Simulation summary

| Crystal | Case | Functional | Result |
|---|---|---|---|
| clean copper (111) surface | ordered monolayer of the phosphonic acid C4H11O3P (R-PO(OH)2 → RPO3H* + ½ H2, R = butyl), 5.21 molecules per nm², 2 per cell | rev-vdW-DF2 | number of gauche defects in the chains 0 per cell; mean count of surface attachment bonds 2.5 per molecule; average O(molecule)–Cu(surface) bond distance 2.08 Å |
| bare W(110) | ordered monolayer of the phosphonic acid C4H11O3P (R-PO(OH)2 → RPO3H* + ½ H2, R = butyl), 4.72 molecules per nm², 1 per cell | rev-vdW-DF2 | number of gauche defects in the chains 0 per cell; mean count of surface attachment bonds 3 per molecule; average O(molecule)–W(surface) bond distance 2.27 Å |
| bare Mo(110) | ordered monolayer of the phosphonic acid C12H27O3P (R-PO(OH)2 → RPO3H* + ½ H2, R = dodecyl), 3.58 molecules per nm², 1 per cell | rev-vdW-DF2 | number of gauche defects in the chains 0 per cell; mean count of surface attachment bonds 3 per molecule; average O(molecule)–Mo(surface) bond distance 2.23 Å |
| clean monoclinic HfO$_{2}$($\bar{1}$11) | ordered monolayer of the sulfonic acid C12H26O3S (R-SO3H → RSO3* + H*, R = dodecyl, H* on a surface anion), 4.58 molecules per nm², 2 per cell | rev-vdW-DF2 | number of gauche defects in the chains 0 per cell; mean count of surface attachment bonds 1.5 per molecule; average O(molecule)–Hf(surface) bond distance 2.18 Å |
| bare α-Al2O3(0001) | ordered monolayer of the carboxylic acid C12H24O2 (R-COOH → RCOO* + H*, R = undecyl, H* on a surface anion), 3.41 molecules per nm², 2 per cell | rev-vdW-DF2 | number of gauche defects in the chains 0 per cell; mean count of surface attachment bonds 1.5 per molecule; average O(molecule)–Al(surface) bond distance 1.84 Å |